Computed values

With optB88-vdW, we obtain for SrC$_2$N$_2$Se$_2$ (C2/c, no. 15) (in the SrC$_2$N$_2$S$_2$ lattice) (remark: doubtful) a m$_e$* of 1.47 mₑ.
Calculations on ordered Mg$_{0.375}$Cd$_{0.25}$Zn$_{0.375}$S (Cmm2, no. 35) (in the Mg$_3$Cd$_2$Zn$_3$Se$_8$ lattice) with PBE+D3(BJ) yield a m$_e$* of 0.18 mₑ.